Simulation summary

adatom of H on free-standing monolayer WS2 (2H) under 2% biaxial tension | DFT-HSE06 (remark: such sites, shapes and spins missed their lab check) | h_H above the outer atomic plane (q = 0) 1.10 Å | Bader charge on H (q = 0) 0.02 e | total spin magnetisation (q = -1) 0.0 μ_B | dNN(H–S), q = -1 1.41 Å | h_H above the outer atomic plane (q = -1) 1.11 Å | Bader charge on H (q = -1) -0.06 e